CsTe2O6 (R-3m) / r2SCAN / electrons per atom (filled shells, Cs 5p): 6.0 / band centre from the valence band top (filled shells, Cs 5p): -7.39 eV / electrons per atom (filled shells, Te 5s): 0.9 / band centre from the valence band top (filled shells, Te 5s): -10.24 eV / electrons per atom (filled shells, Te 5p): 1.3 / band centre from the valence band top (filled shells, Te 5p): -7.01 eV
Y8PdAg2 (C2/m) / r2SCAN / electrons per atom (filled shells, Y 4d): 2.1 / band centre from the Fermi level (filled shells, Y 4d): -1.28 eV / electrons per atom (filled shells, Pd 4d): 9.2 / band centre from the Fermi level (filled shells, Pd 4d): -3.50 eV / electrons per atom (filled shells, Ag 4d): 9.7 / band centre from the Fermi level (filled shells, Ag 4d): -5.27 eV
Al4ZnBa3 (Pmmn) / r2SCAN / states at the Fermi level per eV per atom of its element (Ba 5d): 0.59 / states at the Fermi level per eV per atom of its element (Zn 3d): 0.008 / states at the Fermi level per eV per atom of its element (Al 3p): 0.31
LiAuF4 (C2/c) / r2SCAN / mean electron effective mass: 3.80 m_e
SnMn2Rb3F9 (P-3m1) / r2SCAN+U / sizes of spin moments (with spin-orbit coupling, Mn): 4.24 μB
Sr8Pt2In (C2/m) / r2SCAN / electrons per atom (filled shells, Pt 5d): 9.5 / band centre from the Fermi level (filled shells, Pt 5d): -2.86 eV / electrons per atom (filled shells, In 5s): 1.7 / band centre from the Fermi level (filled shells, In 5s): -4.99 eV / electrons per atom (filled shells, In 5p): 3.5 / band centre from the Fermi level (filled shells, In 5p): -0.96 eV
PaMn2K3Se6 (C2/m) / r2SCAN+rVV10 / distance to the next valence band of its spin: 0.01 eV
ZnAg5Sb (P4/mmm) / r2SCAN / absorption of a small sphere in water (400 to 700 nm): 22 μm²/μm³ / absorption of a small sphere in water (700 to 1350 nm): 2.2 μm²/μm³